Calculated properties

hydroxylated monoclinic HfO2(-111), with 2.3 terminal OH and 2.3 bridging OH per nm², C atom (in C12H27HfO3; bonded to O and 3 C; one of 3 alike) of the adsorbed product of the step O-H* + Hf(OtBu)4 → O-Hf(OtBu)3* + tBuOH, coverage 0.76 per nm² by HSE06 ΔSCF on r2SCAN+rVV10 geometries (remark: its lab check passed, but had no case like this; the product may have lower forms) → binding energy Eb of the carbon 1s level with respect to the vacuum level of the surface without adsorbates (calibrated to one measured line) 291.94 eV
wurtzite aluminium nitride, antimony atom occupying an aluminum lattice site (Sb_Al), uncharged defects, concentration 1×10^20 cm^-3 by HSE06 (partly with r2SCAN force constants) + T-matrix and Boltzmann transport (remark: the same calculation in r2SCAN missed its lab check) → average phonon-defect scattering rate at 2 THz 21 ns⁻¹, average phonon-defect scattering rate at 3 THz 310 ns⁻¹, average phonon-defect scattering rate at 4 THz 170 ns⁻¹, average phonon-defect scattering rate at 6 THz 100 ns⁻¹, average phonon-defect scattering rate at 8 THz 120 ns⁻¹, average phonon-defect scattering rate at 12 THz 120 ns⁻¹
reaction step from AlH₃F* and RuF₄* to RuHF₄* and AlH₂F* on the Ru(0001) facet by r2SCAN+rVV10//rev-vdW-DF2 (remark: the same calculation in rev-vdW-DF2 missed its lab check; only an estimate, as no saddle converged) → activation barrier with respect to the separately adsorbed reactants 1.81 eV
Ti_4 cluster on TiN(111) with O at 100% of the next-layer N sites, unreacted adsorbed state by DFT-PBEsol (remark: the same calculation in r2SCAN+rVV10 missed its lab check; rests on an intact structure that is metastable against reacting with the surface; its magnetic state differs between methods; an idealized termination) → energy of the heaped or upright form less the flat-lying form 1.10 eV
e + InH₂(OH) → OH + InH₂+ + 2e (dissociative ionization, gas phase) by r2SCAN-D4//ωB97X-D3(BJ) (remark: not checked against measurements) → reaction threshold energy from thermochemistry at 0 K 10.61 eV
the aqueous cleavage of the Ga-N bond of Ga(OH)2(H2O)-NHGa(OH)2(H2O) (a cluster model of GaN) by NH3, 3 further explicit waters, etchant at 1 mol/L, a path on which the metal first binds the new group by ωB97M-V/SMD//B3LYP-D4 (remark: this method missed its lab check; includes the metal's uptake of water; the metal may hold too few waters; forms with a further bridge, which can be much lower, were left out) → electronic energy change on forming the reactant complex from the isolated reactants -102.0 kJ mol⁻¹, ΔE_elec of TS1 (Ga-N formation) vs. separated reactants -57.5 kJ mol⁻¹, electronic energy of the pre-cleavage intermediate bearing a new non-water ligand on the metal, referenced to the free reactants -97.1 kJ mol⁻¹, electronic energy of TS2 (Ga-N bond cleavage) relative to the separated reactants -42.3 kJ mol⁻¹, electronic energy ΔE of the product complex referenced to the free reactants -106.8 kJ mol⁻¹
4H-SiC(0001), with one OH on each top Si atom, ordered monolayer of the silanetriol C18H40O3Si (O-H* + R-Si(OH)3 → O-Si(OH)2R* + H2O, R = octadecyl), 3.49 molecules per nm², 2 per cell by optB88-vdW on rev-vdW-DF2 geometries (remark: not checked against measurements; on the hexagonally stacked one of this polytype's two terraces; the silanes aren't cross-linked; a proton has passed between the heads, so the equation gives their average form) → reaction energy per molecule relative to the uncoated surface and gas-phase molecules (negative = favorable) -2.58 eV
an isolated pair of neutral He and Si atoms, lowest electronic state found, the interaction energy over the bare nuclei's repulsion by scalar-relativistic r2SCAN (remark: not checked against measurements) → ratio of the interatomic potential to the unscreened nuclear Coulomb repulsion at 0.05 Å 0.724, ratio of the interatomic potential to the unscreened nuclear Coulomb repulsion at 0.07 Å 0.651, ratio of the interatomic potential to the unscreened nuclear Coulomb repulsion at 0.1 Å 0.560, ratio of the interatomic potential to the unscreened nuclear Coulomb repulsion at 0.125 Å 0.495, ratio of the interatomic potential to the unscreened nuclear Coulomb repulsion at 0.15 Å 0.438, ratio of the interatomic potential to the unscreened nuclear Coulomb repulsion at 0.2 Å 0.350
gaseous Ta(CH3C(CH2)(CH3)N)(N(CH3)2)3 by ωB97X-D3(BJ) → permanent electric dipole moment (μ) 1.90 D
InSb (F-43m), P on Sb's site at the intrinsic stacking fault on (111), charge 0 by HSE06 on r2SCAN geometries (VASP) (remark: not checked against measurements) → segregation energy at the site closest to the fault plane (negative = bound) 0.011 eV, segregation energy at the lowest-energy site near the fault (negative = bound) 0.008 eV
amorphous InGaZnO_x (In/Ga/Zn molar ratio 3/1/1), O atom (bonded to 1 In, 1 Ga and 2 Zn at 1.92 to 2.17 Å), defect-free, melt-quenched sample 2 by LAK on r2SCAN geometries (remark: such values missed their lab check; a learned potential made the glass) → C_Q(¹⁷O) -2.17 MHz
gas-phase electron-impact dissociative ionization PO(OH)₂ + e⁻ → OH⁺ + PO(OH) + 2e⁻ by CCSD(T)//ωB97X-D3(BJ) (remark: not checked against measurements) → reaction threshold energy from thermochemistry at 0 K 15.26 eV
α-quartz SiO2 (P3221), As on Si's site next to C on Si's site, charge +1, C1 symmetry, local vibrational mode: the highest of 2 by HSE06 at r2SCAN's lattice (remark: its lab check passed, but had no case like this) → harmonic vibrational wavenumber 1556 cm⁻¹
O vacancy near the interface of SiO₂ on Si-strained Si₀.₇₅Ge₀.₂₅(001), 0.9 Å into the Si0.75Ge0.25 from interface 1, total charge 0, reaction: Si-Si + HF → Si-F + H-Si by r2SCAN+rVV10 + transition-state theory with a kT/h prefactor (remark: one path at one site in one model; not checked against measurements) → zero-point-corrected log10 of the reverse reaction rate in s⁻¹ at 125 °C -17.0, zero-point-corrected log10 of the reverse reaction rate in s⁻¹ at 400 °C -4.5
OH⁻-mediated In–As bond scission in the InAs model cluster InCl₂(H₂O)-AsH₂ in water, explicit solvation by 3 extra waters, 1 molar etchant, hydrolytic mechanism by r2SCAN-D4/SMD//B3LYP-D4 (remark: this method missed its lab check; includes the metal's uptake of water; the metal may hold too few waters) → reactant-complex free energy at 25 °C, referenced to the free reactants -41.5 kJ mol⁻¹, Gibbs energy of the first transition state relative to the separated reactants (3 H transfers, 25 °C) 58.3 kJ/mol, G(intermediate) − G(separated reactants) at 25 °C (bond intact, no new metal-bound group other than water) 8.7 kJ mol⁻¹, free energy of the second transition state (In–As bond breaking) relative to the isolated reactants at 25 °C 13.0 kJ mol⁻¹, ΔG(separated reactants → product complex) at 25 °C 1.4 kJ mol⁻¹
Br₂-induced oxidation in water of the Ga–Sb linkage in a GaCl₂(H₂O)–SbH₂ cluster representing GaSb, 3 additional explicit water molecules, 1 M etchant, stepwise oxidation by ωB97M-V/SMD//B3LYP-D4 (remark: this method missed its lab check; no saddle was found, so a constrained structure stands in for it; in ωB97M-V/SMD it lies below a neighboring minimum, so is no barrier from that side; includes the metal's uptake of water; the metal may hold too few waters) → Gibbs energy of the first transition state relative to the separated reactants (Sb-Br forms and Br-Br breaks, 25 °C) 7.8 kJ/mol
tetragonal (P42/nmc) Hf0.5Zr0.5O2 with Ge on 6.25% of the cation sites, clamped to the polar phase's (111) plane at -1% biaxial strain, in its own lowest orientation, one quasi-random Hf15Zr15Ge2O64 cell by DFT-r2SCAN (remark: not checked against measurements; the tetragonal cell is distorted, and is tetragonal only on average) → average ion-clamped dielectric constant ε∞ 4.79
exchange reaction NbF₅(g) + Si₂H₆(g) → NbHF₄(g) + SiH₃SiH₂F(g) by ωB97M-V//ωB97X-D3(BJ) (remark: not checked against measurements) → activation enthalpy at 298 K relative to the separated reactants on the singlet surface 70.1 kJ mol⁻¹
the aqueous cleavage of the Sc-O bond of ScF2(H2O)-OSc(OH)2(H2O) (a cluster model of Sc2O3) by F⁻, 3 further explicit waters, etchant at 1 mol/L, a path on which the metal first binds the new group by ωB97M-V/C-PCM//B3LYP-D4 (remark: this method missed its lab check; includes the metal's uptake of water; the metal may hold too few waters; forms with a further bridge, which can be much lower, were left out) → reactant-complex free energy at 25 °C, referenced to the free reactants -94.0 kJ mol⁻¹, relative Gibbs energy of TS1 (Sc-F formation, 25 °C, separated reactants taken as zero) -81.7 kJ mol⁻¹, free energy at 25 °C of the intermediate with the bond unbroken and a new non-aqua ligand on the metal centre, relative to the isolated reactants -142.0 kJ mol⁻¹, free energy of the second transition state (Sc–O bond breaking) relative to the isolated reactants at 25 °C -77.3 kJ mol⁻¹, ΔG(separated reactants → product complex) at 25 °C -104.5 kJ mol⁻¹
hexagonal CaNi₂Zn₃ (P6/mmm), structure optimized with r2SCAN by LAK + Boltzmann transport with a constant mean free path (remark: the same calculation in r2SCAN missed its lab check; may not be converged; so anisotropic that a polycrystal's value can lie far from the mean) → Hall carrier concentration nH at 295 K (from the magnitude of the mean RH) 3.20 ×10²² cm⁻³, Hall-effect mobility at 295 K per nm of carrier mean free path 1.46 cm2/V·s
gas-phase reaction B(vinyl)Cl2 → BCl2 + vinyl by ωB97M-V//PBE0-D3(BJ) (remark: not checked against measurements) → bond dissociation enthalpy at 298 K 493.4 kJ mol⁻¹, reaction free energy at 298 K and 1 bar 440 kJ mol⁻¹, reaction free energy at 500 K and 1 bar 404 kJ mol⁻¹, reaction free energy at 700 K and 1 bar 368 kJ mol⁻¹
the gas-phase protolysis MoCl4 + HN(CH3)2 → Mo(N(CH3)2)Cl3 + HCl by CCSD(T)//ωB97X-D3(BJ) (remark: the same calculation in ωB97M-V missed its lab check on transition metals' reaction enthalpies) → enthalpy of reaction at 298 K -1.2 kJ mol⁻¹
an adatom of H on free-standing monolayer WS2 (2H) under 4% biaxial tension by r2SCAN+rVV10 (remark: a shallow level, mostly set by the cell's size; depends on the cell's size; the same atoms are lower as another defect; such values missed their lab check) → (+/0) CTL above the VBM 0.58 eV, donor ionization energy (+/0) 0.43 eV, ε(+1/0) vs. vacuum -5.11 eV
gaseous Fe(CO)3(NCMe), name: (acetonitrile)tricarbonyliron by r2SCAN-D4//ωB97X-D3(BJ) (remark: not checked against measurements; a ground state's spin is unsure) → adiabatic ionization energy 7.00 eV